Computed values

crystal  case  functional  remark  result
aqueous cleavage of the Ga-O bond of Ga(OH)2(H2O)-OIn(OH)2(H2O) (a cluster model of an oxide of In, Ga, Zn or Sn, such as IGZO or ITO) by F⁻  3 further explicit waters, etchant at 1 mol/L, a path on which the metal first binds the new group  ωB97M-V/C-PCM//B3LYP-D4  this method missed its lab check; the change with temperature is unreliable; the metal has fewer neighbors than in many solids, so may react far more easily than its film; the metal may hold too few waters; ωB97M-V's barriers on metals are below measured ones; forms with a further bridge, which can be much lower, were left out  decadic logarithm of the Eyring–Polanyi rate per bond in s⁻¹ at 80 °C with etchant at 1 mol dm⁻³ 8.8
the aqueous cleavage of the Si-O bond of SiF3-OB(OH)2 (a cluster model of borosilicate glass) by HF with H3O⁺  3 further explicit waters, etchant at 1 mol/L, its parts already together, associative path  LC-ωPBE-D3(BJ)/SMD//B3LYP-D4  this method missed its lab check; the change with temperature is unreliable  common logarithm of the transition-state theory (TST) rate per bond per second with 1 molar pre-associated etchant at 80 °C 3.4